First-principles data

| compound | symmetry | case | functional | remark | result |
|---|---|---|---|---|---|
| potassium neodymium telluride KNdTe$_{4}$ | P4/nbm | - | r2SCAN+rVV10 | - | formation energy -1.14 eV per atom |
| Ba2SrUO6 | R-3 | - | r2SCAN | - | magnetic moment 0.00 μB/atom |
| praseodymium molybdenum oxide Pr$_{2}$Mo$_{4}$O$_{15}$ | P$\bar{1}$ | (001) face | r2SCAN | on (001), next to O and Pr | E$_{a}$(H$_{2}$(g) dissociative adsorption, r2SCAN) 1.504 eV; DFT-r2SCAN reaction barrier for H$_{2}$ dissociation from the adsorbed molecular precursor 1.66 eV; TS energy for H$_{2}$ bond scission calculated with the r2SCAN meta-GGA 1.50 eV |
| Pt5ZnAl2 | Cmmm | species: O2 | r2SCAN | - | −ΔE$_{rxn}$ for O$_{2}$ uptake 8.05 eV per molecule; first-step gravimetric O$_{2}$ capacity 1.5 % |